RPBE//rev-vdW-DF2 predicts that atomic Cl adsorbed on Ir(111) precovered with 5.8 O per nm² (1.03 nm² cell) (remark: the same calculation in rev-vdW-DF2 missed its lab check on clean surfaces) has a binding energy to the surface (negative if bound) of -2.35 eV and an adsorption energy difference from the bare surface (positive if weaker) of 0.21 eV.
HSE06-D3//r2SCAN+rVV10 predicts that SiH3(NMe2) adsorbed on amorphous SiO2 with 4.1 F per nm² (non-dissociative adsorption, θ = 0.69 nm⁻²) (remark: not checked against measurements; one small patch, and a learned potential made the glass; the surface is metastable, as it has a lower form) has a ΔE$_{ads}$ (negative means binding) of -0.63 eV.
HSE06-D3//r2SCAN+rVV10 predicts that ZnMe2 adsorbed on fluorinated α-Al2O3(0001), with 15.3 bridging F per nm² (coverage 0.73 per nm², intact) (remark: not checked against measurements) has a ΔE$_{ads}$ (negative means binding) of -0.37 eV.
r2SCAN+rVV10 predicts that F* on Si(100)-(2×1) (1 OH + 1 H per dimer, all OH on the same side of the row) (θ = 0.85 nm⁻²) (remark: not checked against measurements; a bond of the surface opens) has a ΔE$_{ads}$ (negative means binding) of -4.02 eV and an adsorption energy relative to ½ F$_2$ of -3.16 eV.
rev-vdW-DF2 predicts that cyclo[C(CH2CH3)CH2CH2CH2CH] adsorbed on Al/Ir-terminated IrAl(110) (remark: this method missed its lab check) has a binding energy to the surface (negative if bound) of -1.24 eV and a formation energy (reference species: CH$_4$(g), H$_2$(g)) of 4.64 eV.
ωB97M-V//r2SCAN+rVV10 gives H$_2$S adsorbed on the β-Si$_3$N$_4$(0001) surface bearing 6.0 F and 6.0 NH groups per nm² (non-dissociative adsorption, θ = 0.67 nm⁻²) (remark: not checked against measurements) a ΔE$_{ads}$ (negative means binding) of -0.31 eV.
RPBE//rev-vdW-DF2 gives SiO adsorbed on Al-terminated RuAl(100) (remark: the same calculation in rev-vdW-DF2 missed its lab check) a binding energy to the surface (negative if bound) of -2.09 eV and a formation energy referenced to gas-phase H$_2$O, SiH$_4$ and H$_2$ of -0.73 eV.
HSE06-D3//r2SCAN+rVV10 predicts that acetic acid adsorbed on GaN(0001), with OH on three in four of the top Ga atoms and H2O on the rest (non-dissociative adsorption, θ = 0.95 nm⁻²) (remark: not checked against measurements; the slab has an unscreened polarization field; the surface is metastable, as it has a lower form) has a ΔE$_{ads}$ (negative means binding) of -0.83 eV.
optB88-vdW//rev-vdW-DF2 gives Al/Co-terminated CoAl(110) with adsorbed CH$_3$CHO (remark: the same calculation in rev-vdW-DF2 missed its lab check) a binding energy to the surface (negative if bound) of -1.44 eV and a formation energy referenced to gas-phase CH$_4$, H$_2$O and H$_2$ of 1.05 eV.
vdW-DF2 gives MeSH adsorbed on bare Cu(111) (non-dissociative adsorption, θ = 1.14 nm⁻²) (remark: the same calculation in r2SCAN+rVV10 missed its lab check) a ΔE$_{ads}$ (negative means binding) of -0.44 eV.
rev-vdW-DF2//r2SCAN+rVV10 gives bare m-HfO$_2$(-111) with adsorbed NO (non-dissociative adsorption, θ = 0.76 nm⁻²) (remark: not checked against measurements) a ΔE$_{ads}$ (negative means binding) of -0.51 eV.
optB88-vdW//rev-vdW-DF2 predicts that CH$_3$I on Si-terminated C54-TiSi$_2$(111) (remark: the same calculation in rev-vdW-DF2 missed its lab check) has a binding energy to the surface (negative if bound) of -0.58 eV and a formation energy referenced to gas-phase CH$_4$, HI and H$_2$ of 0.05 eV.
rev-vdW-DF2 gives tBuCOOH adsorbed on bare β-Mo2N(001) (coverage 0.69 per nm², intact) (remark: the same calculation in r2SCAN+rVV10 missed its lab check; the surface is metastable, as it has a lower form) a ΔE$_{ads}$ (negative means binding) of -1.80 eV.
RPBE//rev-vdW-DF2 predicts that SiH$_3$F adsorbed on the W (110) facet (remark: the same calculation in rev-vdW-DF2 missed its lab check) has a binding energy to the surface (negative if bound) of -2.13 eV and a formation energy referenced to gas-phase HF, SiH$_4$ and H$_2$ of -3.10 eV.
r2SCAN+rVV10 predicts that W(CO)$_6$ adsorbed at the bare (100) facet of TiN (non-dissociative adsorption, θ = 0.86 nm⁻²) (remark: this method missed its lab check) has a ΔE$_{ads}$ (negative means binding) of -1.70 eV.
r2SCAN+rVV10 gives SiH2(NEt2)2 adsorbed on bare Co(0001) (non-dissociative adsorption, θ = 0.68 nm⁻²) (remark: this method missed its lab check; at best metastable, as a reacted form is lower in r2SCAN+rVV10) a ΔE$_{ads}$ (negative means binding) of -3.05 eV.
r2SCAN+rVV10//rev-vdW-DF2 predicts that surface-bound CH$_3$NCNCH$_3$ on silicon-terminated CoSi$_2$(111) (remark: the same calculation in rev-vdW-DF2 missed its lab check) has a binding energy to the surface (negative if bound) of -2.82 eV and a formation energy referenced to gas-phase CH$_4$, NH$_3$ and H$_2$ of 3.18 eV.
vdW-DF2 predicts that SiMe3(OH) adsorbed on bare Rh(111) (coverage 1.01 per nm², intact) (remark: the same calculation in r2SCAN+rVV10 missed its lab check) has a ΔE$_{ads}$ (negative means binding) of -0.65 eV.
r2SCAN+rVV10 predicts that CH$_4$ adsorbed on the hydroxylated bixbyite Y$_2$O$_3$ (111) surface (3.1 bridging OH nm⁻²) (non-dissociative adsorption, θ = 0.52 nm⁻²) (remark: not checked against measurements) has a ΔE$_{ads}$ (negative means binding) of -0.31 eV.
rev-vdW-DF2//r2SCAN+rVV10 predicts that HBr adsorbed on bare Si0.5Ge0.5(100), with buckled dimers (p(2×2)) (coverage 0.82 per nm², intact) (remark: the same calculation in r2SCAN+rVV10 missed its lab check; one random arrangement of the alloy; at best metastable, as a reacted form is lower in r2SCAN+rVV10) has a ΔE$_{ads}$ (negative means binding) of -0.34 eV.
optB88-vdW//rev-vdW-DF2 gives SiCl3F adsorbed on Si-terminated Mo5Si3(110) (remark: the same calculation in rev-vdW-DF2 missed its lab check) a binding energy to the surface (negative if bound) of -0.49 eV and an energy of formation from HF(g), SiH$_4$(g), HCl(g) and H$_2$(g) of -4.26 eV.
rev-vdW-DF2 gives SiI$_3$N(C(CH$_3$)(NCH(CH$_3$)$_2$))(CH(CH$_3$)$_2$)* on Co/Si-terminated CoSi(100) (remark: this method missed its lab check; an adsorbate has partly split; a lower, chelated state may have been missed) a binding energy to the surface (negative if bound) of -2.50 eV and a formation energy, gas references CH$_4$, NH$_3$, SiH$_4$, HI and H$_2$ of 1.59 eV.
rev-vdW-DF2 predicts that pyrrole adsorbed on Mo(110), with half a layer of O in threefold hollows (2×1) (non-dissociative adsorption, θ = 0.89 nm⁻²) (remark: not checked against measurements) has a ΔE$_{ads}$ (negative means binding) of -0.89 eV.
optB88-vdW//rev-vdW-DF2 gives RhF4 adsorbed on Si-terminated MnP-type RhSi(011) (axes b < a < c) (remark: the same calculation in rev-vdW-DF2 missed its lab check) a binding energy to the surface (negative if bound) of -6.05 eV and a formation energy referenced to solid Rh and gas-phase HF and H$_2$ of -1.30 eV.
rev-vdW-DF2 gives EtNH2 adsorbed on bare NiSi(010), in the setting Pnma, whose b is the shortest axis (non-dissociative adsorption, θ = 0.89 nm⁻²) (remark: not checked against measurements; the thin slab distorts; the surface is metastable, as it has a lower form) a ΔE$_{ads}$ (negative means binding) of -1.50 eV.
r2SCAN+rVV10//rev-vdW-DF2 predicts that surface-bound Al(C$_2$H$_5$)F$_2$ on aluminum-terminated Al$_3$Ta(110) (remark: the same calculation in rev-vdW-DF2 missed its lab check) has a binding energy to the surface (negative if bound) of -2.45 eV and a formation energy w.r.t. Al(s) + CH$_4$(g) + HF(g) + H$_2$(g) of -3.57 eV.
r2SCAN+rVV10 gives SiCl$_4$ adsorbed on the clean Ru(10-10) surface (non-dissociative adsorption, θ = 1.09 nm⁻²) (remark: this method missed its lab check; at best metastable, as a reacted form is lower in r2SCAN+rVV10) a ΔE$_{ads}$ (negative means binding) of -3.04 eV.
HSE06-D3//r2SCAN+rVV10 predicts that HCl adsorption on AlN(0001) covered by NH$_2$ on 0.75 and NH$_3$ on 0.25 of the top Al atoms (non-dissociative adsorption, θ = 1.00 nm⁻²) (remark: not checked against measurements; the slab has an unscreened polarization field; at best metastable, as a reacted form is lower in r2SCAN+rVV10) has a ΔE$_{ads}$ (negative means binding) of -0.16 eV.
RPBE//rev-vdW-DF2 predicts that cyclo[CH(SiI3)CHCHCHCH] adsorbed on Si-terminated tetragonal MoSi2(112) (remark: the same calculation in rev-vdW-DF2 missed its lab check) has a binding energy to the surface (negative if bound) of -0.56 eV and an energy of formation from HI(g), SiH$_4$(g), CH$_4$(g) and H$_2$(g) of 4.32 eV.
ωB97M-V//r2SCAN+rVV10 predicts that (3-aminopropyl)triethoxysilane adsorbed on 4H-SiC(0001), with one OH on each top Si atom (non-dissociative adsorption, θ = 0.56 nm⁻²) (remark: not checked against measurements; an idealized termination) has a ΔE$_{ads}$ (negative means binding) of -1.24 eV.
rev-vdW-DF2 predicts that surface-bound SiCl$_2$ on silicon-terminated NbSi$_2$(10-12) (remark: this method missed its lab check) has a binding energy to the surface (negative if bound) of -2.05 eV and a formation energy referenced to gas-phase HCl, SiH$_4$ and H$_2$ of -2.25 eV.
HSE06-D3//r2SCAN+rVV10 predicts that WF6 adsorbed on hydroxylated hexagonal La2O3(0001), with 10.0 OH per nm² (coverage 0.83 per nm², intact) (remark: not checked against measurements; partly dissociated, with a bond stretched by over 18%; one of several forms of this termination; the surface is metastable, as it has a lower form; a bond of the surface opens) has a ΔE$_{ads}$ (negative means binding) of -3.71 eV.